When CsAuTe in Pmma (-2.4% biaxial strain parallel to (001)) is calculated with DFT (PBEsol), the strain energy is 3.512 meV atom⁻¹ and the half-trace of the in-plane stress tensor (compression negative) is -0.639 GPa.

When graphite (C) in P63/mmc (-1% biaxial strain parallel to (0001)) is calculated with GFN1-xTB (tight binding), the strain energy is 8.269 meV atom⁻¹ and the half-trace of the in-plane stress tensor (compression negative) is -15.83 GPa.

We ran PET-OMAD-S (machine-learned potential) on Cu2AlGaS4 in I-4 (-3% biaxial strain parallel to (001), zero out-of-plane strain) and found that its strain energy is 20.21 meV atom⁻¹ and its half-trace of the in-plane stress tensor (compression negative) is -6.388 GPa.

We ran PET-OMAD-S (machine-learned potential) on ordered Hf0.5Ti0.5Si2 in Amm2 (-0.5% biaxial strain parallel to (010)) and found that its strain energy is 0.510 meV atom⁻¹ and its half-trace of the in-plane stress tensor (compression negative) is -1.096 GPa.

We ran PET-OMat-S (machine-learned potential) on ScInGaN3 in Imm2 (-2.4% biaxial strain in the (001) plane) and found that its strain energy is 8.857 meV atom⁻¹ and its half-trace of the in-plane stress tensor (compression negative) is -4.386 GPa.

We ran PET-OMAD-S (machine-learned potential) on Al5NP4 in Imm2 (uniaxial [010] strain of +1.6%) and found that its strain energy is 1.907 meV atom⁻¹ and its uniaxial stress σ (positive in tension) is 1.639 GPa.

We ran SevenNet-l3i5 (machine-learned potential) on In2Ga2AlSb5 in Imm2 (+1.5% biaxial strain parallel to (001)) and found that its strain energy is 2.261 meV atom⁻¹ and its half-trace of the in-plane stress tensor (compression negative) is 0.743 GPa.

When MnCoNi2 in Pmmm (uniaxial [001] strain of -3%) is calculated with CHGNet 0.3.0 (machine-learned potential), the strain energy is 5.379 meV atom⁻¹ and the uniaxial stress σ (positive in tension) is -5.830 GPa.